Q: What does HSE06+D3 give for AlBr₂ [C2/m]?
A: The mean distance from the Al site to its 4 nearest neighbours is 2.428 Å.

Task: estimate the r²SCAN result for BaNi2Al2 [C2/m].
Answer: mean distance from the Al site to its 4 nearest neighbours 2.368 Å

Q: What does r²SCAN give for Al₃P₂Sb [Cm]?
A: The mean distance from the Al site to its 4 nearest neighbours is 2.476 Å.

Task: estimate the r²SCAN result for Al₂SSe₂ [Cm].
Answer: mean distance from the Al site to its 4 nearest neighbours 2.353 Å

Q: What does r²SCAN give for Al₃SiCN₃ [Pm]?
A: The mean distance from the Al site to its 4 nearest neighbours is 1.914 Å.

Task: estimate the HSE06 result for YAl₂GaN₄ [Pm].
Answer: mean distance from the Al site to its 4 nearest neighbours 1.954 Å

Task: estimate the r²SCAN result for Al₂S₂Te [I4₁md] (on the lattice of Ga2S2Te).
Answer: mean distance from the Al site to its 4 nearest neighbours 2.369 Å

Q: What does r²SCAN give for Al₄BAs₃Sb₂ [Cm]?
A: The mean distance from the Al site to its 4 nearest neighbours is 2.520 Å.